Simulation summary

FrBiMnCl6 (P312); r2SCAN+U+rVV10; number of 6s electrons per bismuth atom in filled states 2.0; centroid of the occupied Bi 6s PDOS (E_VBM = 0) -8.96 eV; number of 6p electrons per bismuth atom in filled states 1.8; number of 3d electrons per manganese atom in filled states 5.2; centroid of the occupied Mn 3d PDOS (E_VBM = 0) -2.50 eV; number of 3p electrons per chlorine atom in filled states 5.6
C10H12N2O3S (P-1); r2SCAN+rVV10; number of 2p electrons per carbon atom in filled states 2.8; centroid of the occupied C 2p PDOS (E_VBM = 0) -4.75 eV; number of 1s electrons per hydrogen atom in filled states 0.7; centroid of the occupied H 1s PDOS (E_VBM = 0) -5.20 eV; number of 2p electrons per oxygen atom in filled states 4.7; centroid of the occupied O 2p PDOS (E_VBM = 0) -3.77 eV
Ca3NiZn (C2/m, #12); r2SCAN meta-GGA; number of 3d electrons per nickel atom in filled states 9.1; occupied Ni 3d band center relative to the Fermi level -1.52 eV; number of 3d electrons per zinc atom in filled states 10; occupied Zn 3d band center relative to the Fermi level -7.32 eV
HfCuIn (Cmcm, #63); r2SCAN meta-GGA; number of 5d electrons per hafnium atom in filled states 3.2; occupied Hf 5d band center relative to the Fermi level -2.35 eV; number of 3d electrons per copper atom in filled states 9.7; occupied Cu 3d band center relative to the Fermi level -3.84 eV; number of 5s electrons per indium atom in filled states 1.1; occupied In 5s band center relative to the Fermi level -6.75 eV
K2Y2HfTe6 (C2/m, #12); r2SCAN+rVV10; number of 5p electrons per tellurium atom in filled states 4.7; centroid of the occupied Te 5p PDOS (E_VBM = 0) -2.04 eV
C14H16Cl2PtS2 (P-1, #2); r2SCAN+rVV10; number of 3p electrons per chlorine atom in filled states 5.5; centroid of the occupied Cl 3p PDOS (E_VBM = 0) -2.18 eV
NaAc4AuO8 (Cmmm); r2SCAN meta-GGA; number of 5d electrons per gold atom in filled states 8.7; centroid of the occupied Au 5d PDOS (E_VBM = 0) -4.14 eV; number of 6d electrons per actinium atom in filled states 1.1; centroid of the occupied Ac 6d PDOS (E_VBM = 0) -1.82 eV; number of 5f electrons per actinium atom in filled states 0.4; centroid of the occupied Ac 5f PDOS (E_VBM = 0) -1.27 eV
ZrMn2 (P63/mmc); r2SCAN meta-GGA; number of 4d electrons per zirconium atom in filled states 3.3; occupied Zr 4d band center relative to the Fermi level -1.62 eV; number of 3d electrons per manganese atom in filled states 5.6; occupied Mn 3d band center relative to the Fermi level -2.80 eV